r2SCAN+rVV10 run on (2×1)-reconstructed Si(100) surface with each dimer atom capped by a single H, etch step (*Si)2(*SiH)SiBr + HCl(g) → (*Si)2SiBrCl + *SiH2 (HCl breaking the Si-Si dimer bond), periodic slab with a lateral area of 1.18 nm² (remark: not checked against measurements) finished: reaction energy ΔE_r (product relative to isolated reactants) = -0.63 eV
rev-vdW-DF2 run on reaction Mo((CH3)3CN)2(N(CH3)2)2* + O* → Mo((CH3)3CN)2(CH3NCH2)(N(CH3)2)* + OH* on Mo(111) (remark: this method puts whole depositions too far uphill) finished: reaction energy E_rxn, non-interacting separate adsorbates = -0.22 eV
r2SCAN+rVV10//rev-vdW-DF2 run on the reaction Al(CH3)* → Al* + CH3* on Ru(0001) (remark: this method puts whole depositions too far uphill) finished: reaction energy E_rxn, non-interacting separate adsorbates = 0.16 eV
r2SCAN+rVV10//rev-vdW-DF2 run on reaction CoCp(CO)2* → CoCp(CO)* + CO* on Co(0001) (remark: this method puts whole depositions too far uphill; its magnetic state may differ from rev-vdW-DF2's) finished: reaction energy E_rxn, non-interacting separate adsorbates = -0.15 eV